DFT results

r2SCAN run on Ga4NP2As (space group #8), uniaxial strain ε = -1.5% along [001] (remark: doubtful: the gap is so narrow that the bands may be crossed or inverted) finished: calculated direct gap E_g,dir = 0.096 eV
r2SCAN+rVV10 run on C4H6Se4 (space group #14), lattice parameters set to C4H6S4 values finished: calculated direct gap E_g,dir = 0.578 eV